First-principles data

Formula, Symmetry, System, Method, Electronic density of states near the Fermi level (within about 0.2 eV) [states/eV per atom]
Ag1 Cu1 La1 Y1, F-43m, "(110) facet, 12.7 Å thick film", LDA (VWN), 0.996
Ge2 Ti3, P4/mbm, "(100) facet, 10.1 Å thick film", MS0, 0.995